Calculated properties

Compound; Symmetry; Case; Functional; Remark; Result
zinc iron vanadium oxide (ZnFe2V3O11); P-1, triclinic; -; r2SCAN+U; -; E_form -2.10 eV/atom
CaAg5In; I-4m2; (112) surface; DFT (r2SCAN); -; E_vac − E_F 3.81 eV
KTlCO3; C2/m, monoclinic; -; r2SCAN+rVV10; -; E_form -1.57 eV/atom
gadolinium silver oxide (Gd2AgO4); Cmce, orthorhombic; -; DFT (r2SCAN); -; "largest site-resolved magnetic moment 6.85 μ_B; saturation magnetization 0.00 T; energy by which FM order is favored over the best competing order -5 meV per magnetic atom"
Hf7Ge(CN2)16; C2, monoclinic; -; r2SCANh; -; magnetic moment 0.00 μB/atom
bismuth aluminum oxide (BiAlO3); Pcca, orthorhombic; neutral oxygen vacancy (V(O)); r2SCAN+rVV10; -; ΔM_tot per vacancy 0.00 μ_B
yttrium hafnium nitride (YHf2N3); P-3m1, trigonal; (10-12) surface; DFT (r2SCAN); -; E_vac − E_F 1.77 eV
niobium cobalt boride (Nb3Co4B7); Cmcm, orthorhombic; -; DFT (r2SCAN); the magnetic order is undecided; magnetic moment 0.09 μB/atom
defect chalcopyrite CdAl2Te4; I-4; -; HSE06+D3; -; computed bandgap 2.46 eV
hafnium oxide (Hf2O); Pnnm, orthorhombic; (011) surface; DFT (r2SCAN); -; surface energy 1.95 J/m²
ordered Zr0.75Ti0.25N; R-3m, rhombohedral; -; r2SCAN+rVV10, from the elastic constants; -; "longitudinal sound velocity v_l (polycrystalline average) 8.46 km s⁻¹; polycrystalline transverse sound velocity 4.92 km s⁻¹; θ_D from the elastic constants C_ij 719 K"
Cu2ZnGeTeS3; Cm, monoclinic; osmium on the copper site (Os(Cu)); the study of a defect (r2SCAN, along one configuration coordinate); -; "full width at half-maximum (FWHM) of the defect-related PL band at room temperature 0.27 eV; Huang-Rhys factor of the defect 19.3"